First-principles data

Within HSE06 ΔSCF on r²SCAN+rVV10 geometries, a surface Al atom (bonded to F and 4 O, and to S of the adsorbate; 1.8 Å below the adsorbate-free surface's top heavy atom) beside intact adsorbed H2S on Al₂O₃ (amorphous, 7.2 surface F per nm²) (coverage 0.90 per nm²) (remark: its lab check passed, but had no case like this; one small patch, and a learned potential made the glass; the surface is metastable, as it has a lower form; a bond of the surface opens) is found to have an E_B(Al 2p3/2) − E_B(substrate Al 2p3/2) of 0.54 eV.